Within r2SCAN+rVV10, the reaction Hf-N + NH3 → Hf-NH2 + H-N of one molecule with one Hf-N bond in a-Hf2Si2O5N2 (at one 2.01 Å bond picked for a low transition state and for a low product, with the attacked Hf bonded to 4 O and 2 N, and the leaving N to 2 Si and 1 Hf at angles of 121° and 138° to the bond, at the transition state) (remark: a learned potential made the glass; other bonds change too; the attacked bond doesn't fully break; a higher saddle may lie on the way) is found to have a Hf···N separation of the attacked centre and the leaving atom of 2.16 Å, an interatomic distance from the attacked Hf center to the N of the reacting molecule of 2.75 Å, a r(N_mol···H_transferred) of 1.65 Å and a distance d(N–H) between the leaving and transferred atoms of 1.12 Å.